Calculated properties

compound; symmetry; method; volume per atom [Å^3/atom]
monoclinic ZnBeIr2MgY; Cm, monoclinic; r2SCAN meta-GGA; 15.8